Calculated properties

c-boron nitride, B_N, charge 0, spin 1, about Cs symmetry, nucleus: B with 3 N at 1.53 to 1.55 Å and 1 B at 1.73 Å, 1.73 Å from the atom with the most spin, mean of 2 alike by r²SCAN on HSE06 geometries (remark: the ground state is unsure; in a test radical the isotropic part was over 25% off the all-electron value) → isotropic ¹¹B hyperfine coupling a 53.9 MHz, axial ¹¹B hyperfine coupling b (A∥ = a + 2b) 13.8 MHz